Computed values

[DFT-PBEsol] monoclinic HfSiC2 (Cm), Sc substituting for Hf (Sc_Hf) (site 1 of 2), biaxially strained by -1.5% in the ordered crystal's own (11-20) plane, 1 out of 8 (remark: doubtful: it includes the strain energy of another functional's geometry): energy of substitution = 1.06 eV
[DFT-PBE] rock-salt RbBr (1 1 0) (Fm-3m), slab thickness = 9.9 Å: surface formation energy = 0.19 J m⁻²
[DFT (LDA)] hR3-CaSi2, Ni substituting for Si (Ni_Si), biaxial ε_∥ = -1.2% on (0001), doping level 1/32 (remark: doubtful: it includes the strain energy of another functional's geometry): energy of substitution = 1.33 eV
[DFT-PBE] tetragonal Zr4CuHg (1 0 1) (P4/mmm), slab thickness = 12.4 Å: ⟨d_NN⟩ = 2.956 Å, film thickness (nucleus to nucleus) = 11.10 Å, minimum interatomic distance = 2.809 Å
[DFT-PBE] monoclinic SnGe (Cm): DOS within ~0.4 eV of E_F = 0.160 states/eV per atom
[MEAM (force field)] Fe3CoNi3 (Imm2), (100) surface, 4.9 Å film: surface formation energy = 2.18 J m⁻²
[MACE-MPA-0 (machine-learned potential)] rhombohedral HfTa4C5 (R-3m): ΔH_f = -0.75 eV per atom
[DFT-r2SCAN] Sc2Sb2Se3Te3, sheet (remark: doubtful): E_vac − E_CBM = 4.60 eV
[DFT (LDA)] CoFe (P-6m2), (11-20) surface, 4.9 Å film (remark: doubtful): DOS within ~0.2 eV of E_F = 2.818 states/eV per atom
[DFT-PBEsol] WRuP2 (Pmn21), (010) surface, 17.4 Å film: DOS within ~0.2 eV of E_F = 0.607 states/eV per atom
[MACE-MPA-0 (machine-learned potential)] tetragonal CoNiSi4 (1 1 0) (I41/amd), slab thickness = 7.6 Å: surface formation energy = 1.40 J m⁻²
[DFT-r2SCAN] tetragonal Co2NiAl (I4/mmm): DOS within ~0.4 eV of E_F = 0.867 states/eV per atom, degree of spin polarisation around E_F = -65.04 %, largest atomic spin magnetic moment = 1.678 μ_B
[DFT-PBEsol] BaPbHfZrO6 (Pmmm) (remark: doubtful): m_e* = 0.64 mₑ
[SevenNet-0 (machine-learned potential)] tetragonal Mg2HgSeTe2 (I-4m2), neutral Mg-on-Hg antisite (Mg_Hg), biaxially strained by +2.4% in the (001) plane (ordered-cell indices), supercell of 30 atoms, chemical potentials of the pure elements: formation enthalpy = -1.52 eV
[DFT-PBEsol] trigonal GaAl2PAs2 (P3m1), neutral Al-on-Ga antisite (Al_Ga), 24 atoms per supercell: average outward movement of the atoms coordinating the defect site = 0.002 Å, greatest distance moved by any host atom = 0.007 Å
[BLYP] rhombohedral PbCdSSe (11-20) (R3m), slab thickness = 8.5 Å (remark: doubtful: it includes the strain energy of another functional's geometry): surface formation energy = 0.21 J m⁻²